Calculated properties

PET-OMAD-S+D3(BJ) (machine-learned potential) run on AgCuHgSiS4 (I-4, tetragonal) (remark: without LO-TO splitting) finished: highest optical phonon frequency at Γ = 515 cm-1
r2SCAN+D3(BJ) run on C12H16Cl2AgN4O8 (P-1, triclinic) (remark: without LO-TO splitting) finished: highest optical phonon frequency at Γ = 3511 cm-1
EAM (force field) run on CoPt5 (C2/m, monoclinic) (remark: without LO-TO splitting) finished: highest optical phonon frequency at Γ = 215 cm-1
PBEsol run on NpIr2Si2 (P4/nmm, tetragonal), [001] axis strained uniaxially by +1.5% (remark: not the ground state; without LO-TO splitting) finished: highest optical phonon frequency at Γ = 449 cm-1
SevenNet-l3i5 (machine-learned potential) run on Ni7Ge3Si (P-6m2, hexagonal) (remark: without LO-TO splitting) finished: highest optical phonon frequency at Γ = 352 cm-1
PET-OMAD-S (machine-learned potential) run on KTlPb2Br6 (R3) (remark: without LO-TO splitting) finished: highest optical phonon frequency at Γ = 145 cm-1
MACE-MPA-0 (machine-learned potential) run on Ba2HfBiO6 (P-1, triclinic) (remark: doubtful; without LO-TO splitting) finished: highest optical phonon frequency at Γ = 677 cm-1
PET-OMat-S (machine-learned potential) run on Y2MnPt9 (I4/mmm) (remark: not the ground state; without LO-TO splitting) finished: highest optical phonon frequency at Γ = 265 cm-1